HSE06 gives Pd2CuSn (Pmmm) (at 4 GPa) (remark: doubtful: it includes the strain energy of another functional's geometry) an enthalpy relative to the P4/mmm structure of 41.16 meV/atom.